Computed values

r²SCAN molecular dynamics run on surface obtained by adding 10.9 F atoms per nm² to bare Al(111), recoil ejection of F from the surface, 8.906 eV primary knock-on atom F in the topmost position, 1 F–Al bond to the slab, directed along the normal toward vacuum, 0.83 nm² cell, 0 K, one simulation finished: maximum attractive force on the departing F atom = 4.53 eV/Å, height of the F atom above its initial position when the force peaks = 0.45 Å, angle between the flight direction and the surface normal as the F comes clear = 10 °, lateral kinetic energy of the F atom as it clears the surface = 0.06 eV, slab KE as F clears the surface = 0.48 eV, greatest atomic displacement in the substrate at the instant the recoiling F escapes = 0.40 Å